DFT results

With optB88-vdW//rev-vdW-DF2, we obtain for SiH4* on Mo(110) at an acac precoverage of 2.3 nm⁻² (1.75 nm² cell, acac: acetylacetonate) (remark: the same calculation in rev-vdW-DF2 missed its lab check on clean surfaces; an adsorbed state may be short-lived; it may split as it lands; the layer has a lower arrangement that the search missed; the clean surface's cell may differ in width) a change in adsorbate binding energy from the clean surface (positive = weakened, negative = strengthened) of 0.30 eV.

Calculations on the reaction SiH2I2* → SiHI2* + H* on Co/Si-terminated CoSi(100) precovered with 3.2 Me-amd per nm² (1.56 nm² cell, Me-amd: N,N'-dimethylacetamidinate) with harmonic transition-state theory on rev-vdW-DF2 (remark: this method missed its lab check on clean surfaces' barriers; the layer rearranges into a lower form than its reference; the layer has a lower arrangement that the search missed; the barrier may be too low, as DFT didn't follow the whole path) yield a log10 of the reverse reaction rate per site in s⁻¹ at unit coverages and 300 °C of 0.5.

Calculations on S at an interstitial site (S_i) in TiSi2 (No. 63) (another low site, S next to 2 Si and 3 Ti, host Si displaced off the lattice sites, 1.13 Å from the nearest ideal Si site) with r2SCAN meta-GGA (remark: not checked against measurements) yield an E − E_ref (no ZPE, ref. = most stable site in r2SCAN, with S adjacent to 3 Si + 2 Ti) of 0.04 eV.

Calculations on an O atom (bonded to 4 In; 2.90 Å from the defect) at an O vacancy with one H 2.9 Å away (charge -1; as H on metal; the missing O was bonded to 3 In and 1 Zn; the metals nearest to the vacant site are In at 1.9 Å, In at 2.1 Å, Zn at 2.2 Å, In at 2.2 Å and In at 3.6 Å) in amorphous 4:1:1 indium-gallium-zinc oxide with HSE06 on r²SCAN geometries (remark: such values missed their lab check; a learned potential made the glass; it may ionize in a larger cell; metals trap two of the electrons, and in HSE06 such forms are almost never as stable as charge +1) yield an electric quadrupole coupling constant C_Q of the O-17 nucleus of 1.06 MHz.

Calculations on adsorbed cyclo-CCH2CH2CHCHCH2CHCH on the (100) surface of rhodium with rev-vdW-DF2 yield a d(C_ads–Rh_surf), shortest of 2.01 Å, a d(H_ads–Rh_surf), shortest of 1.98 Å, a longest intra-adsorbate C-C bond length of 1.53 Å and an intra-adsorbate C–H bond length of 1.14 Å.

With r²SCAN+rVV10//rev-vdW-DF2, we obtain for SiH3CH3(ads) → CH3(ads) + SiH3(ads) on Mo3Si(110) (Si termination, Br precoverage 7.4 nm⁻²) (1.35 nm² cell) (remark: the same calculation in rev-vdW-DF2 missed its lab check on clean surfaces' barriers; the layer rearranges into a higher form than its reference, and a lower one may exist; an adsorbed state may be short-lived) a reverse reaction barrier with respect to separately adsorbed products of 0.11 eV.

With RPBE-D3//r²SCAN+rVV10, we obtain for C2H4 adsorbed on Si(100)-(2×1), with one F on each dimer atom (coverage 0.85 per nm², reacted: 2 of its C on 1 Si, inserted into a surface bond, and in the surface 1 Si-Si bond opened) (remark: not checked against measurements; other products may be lower) a reactive chemisorption energy, gas-phase reference (negative = exothermic) of -1.46 eV.

Calculations on subsurface B interstitial at the Si-terminated ZrSi2(021) surface (axes c < a < b, 1.6 B atoms/nm², most stable site up to 2.58 Å deep) with rev-vdW-DF2 (remark: metastable, as a structure with a displaced host atom lies lower) yield a maximum host-atom displacement of 0.31 Å and a deformation energy E_def of the host lattice of 0.42 eV.

With r²SCAN-D4/SMD//B3LYP-D4, we obtain for aqueous Si-Ge oxidation by CH3CO3H (SiGe cluster model: Si(OH)F2-GeH3) (3 further explicit waters, etchant at 1 mol/L, multistep oxidation) (remark: this method missed its lab check; the change with temperature is unreliable; ωB97M-V's barriers for Ge and SiGe are far above those from measured etch rates) a base-10 logarithm of the per-bond Eyring rate in s⁻¹ at 80 °C and an etchant concentration of 1 mol L⁻¹ of 5.8.

Calculations on an In atom (bonded to 6 O; 2.40 Å from the defect) at interstitial H (charge +1; as a hydroxyl; nearest metals In at 2.4 Å, In at 2.4 Å, In at 2.5 Å, In at 2.7 Å and In at 3.5 Å) in a-In2O3 with LAK on r²SCAN geometries (remark: such values missed their lab check, which had only other elements; a learned potential made the glass; the structure isn't a minimum in HSE06) yield a ¹¹⁵In quadrupolar coupling constant C_Q of 229 MHz.

Calculations on a H–Ga defect pair (H_i–Ga_As) in GaAs (charge 0, spin 1/2, about Cs symmetry, nucleus: Ga with 3 As at 2.43 to 2.45 Å, 1 Ga at 2.57 Å and 1 H at 2.74 Å, 2.57 Å from the atom with the most spin) with PBEsol on HSE06 geometries yield a net spin within the atom's Voronoi cell of 0.151 electrons.

With r2SCAN meta-GGA, we obtain for a Ga atom (bonded to 4 O; 3.74 Å from the defect) at an O vacancy holding one H (charge +1; as H on metal; the missing O was bonded to 2 Ga and 1 Zn; nearest metals Ga at 1.9 Å, Ga at 1.9 Å, Zn at 2.3 Å, Zn at 3.6 Å and Zn at 3.7 Å) in amorphous 1:4:1 indium-gallium-zinc oxide (remark: such values missed their lab check; a learned potential made the glass) a ⁷¹Ga quadrupolar coupling constant C_Q of 22.0 MHz and an asymmetry ηQ of the quadrupole coupling tensor of 0.08.